Computed values

According to r²SCAN, Ta13Cr3 (Amm2) has a density of 15.14 g/cm³, an energy above competing phases of 91 meV/atom, a cohesive energy of 7.03 eV/atom and a states at Fermi level of 0.90 per eV per atom. At the r²SCAN level, Li18Ta17TcO36 (lithium tantalum technetium oxide) (P3m1) shows a density of 9.40 g/cm³, an energy above competing phases of 61 meV/atom and a cohesive energy of 6.31 eV/atom. According to HSE06, K2TeI2Cl4 (I4/m) has a calculated band gap of 2.45 eV. According to r²SCAN, the (111) surface plane of Re3Fe intermetallic (I4/mmm) has a work function of 4.77 eV. According to r²SCAN, BeSr2Si2O7 (P-42_1m) has an electronic permittivity by r2SCAN of 2.82. According to the study of doping limits (r²SCAN, against HSE06's band edges), double perovskite MoZnBa2O6 has a n-type doping limit below the conduction-band bottom of -0.19 eV, a p-type doping limit above the valence-band top of 1.65 eV and a lower doping limit of -0.19 eV. At the r²SCAN+rVV10 level, YAgS2 (yttrium silver sulfide) (R3m) shows a formation energy of -1.52 eV/atom. At the r²SCAN level, the (30-31) surface plane of NaAg5 intermetallic (P6/mmm) shows a work function of 3.75 eV. At the r²SCAN level, Y2S (yttrium sulfide) (P4/nmm) shows a formation energy of -1.51 eV/atom. According to r²SCAN+rVV10, RbNaHg4 intermetallic (P6/mmm) has a shear modulus of 11 GPa and a Young's modulus of 27 GPa. According to HSE06, as a correction to r²SCAN+rVV10, the (0001) surface plane of Li2TcI6 (lithium technetium iodide) (R-3) has an ionisation energy by HSE06 of 6.63 eV and an electron affinity by HSE06 of 4.83 eV. According to r²SCAN, ErMn2O5 (Pbam) has a shear modulus of 96 GPa and a Young's modulus of 245 GPa. At the HSE06 level, Ca2Sr2NF5 (Immm) shows a calculated band gap of 3.29 eV. According to r²SCAN, the (100) surface plane of Pd4Au3Zn intermetallic (I4/mmm) has an adsorption energy of whole H2S in r2SCAN of -0.83 eV. When MgGeP2 (sphalerite, F-43m) is measured, the band gap is 2.0 eV. According to DD-RSH-CAM with spin-orbit coupling, MgGeP2 (I-42d) has a calculated band gap of 2.22 eV. According to r²SCAN, Zr3In (Pm-3m) has a magnetic moment of 0.00 μB/atom. According to r²SCAN, Ag8Zn2In intermetallic (C2/m) has a magnetic moment of 0.00 μB/atom. At the r²SCAN level, MnNi15Zn4 intermetallic (P4/mmm) shows a volume of 11.0 Å³/atom. According to r²SCAN+rVV10, the (111) surface plane of Y2BiO (yttrium bismuth oxide) (P4/nmm) has a work function of 3.33 eV. At the r²SCAN level, Co3Ir5 (C2/c) shows a volume of 13.1 Å³/atom. At the DD-RSH-CAM with spin-orbit coupling level, LaAsS (Pnma) shows a calculated excess of the least direct gap over the band gap by DD-RSH-CAM of 0.06 eV. At the r²SCAN level, SnZn2SiN4 (Pc) shows a bulk modulus of 178 GPa. According to r²SCAN, the (101) surface plane of Tl2TiO3 (thallium titanium oxide) (Pnma) has an adsorption energy of whole H2 in r2SCAN of -0.09 eV. At the r²SCAN+rVV10 level, Rb3Br2Cl (P-3m1) shows a mean surface energy of the equilibrium shape of 0.28 J/m², a share of the equilibrium shape on its main form of face of 28 %, a flatness of the equilibrium shape of 1, an elongation of the equilibrium shape of 1.01, a sphericity of the equilibrium shape of 0.96 and a formation energy of a 5 nm particle of -2.006 eV per atom.